Simulation summary

gaseous tris(acetylacetonato)indium (In(acac)3), O atom (bonded to C and In; one of 6 alike), molecule in vacuo
functional: r2SCAN+rVV10
length of the O–C bond: 1.27 Å
length of the O–In bond: 2.14 Å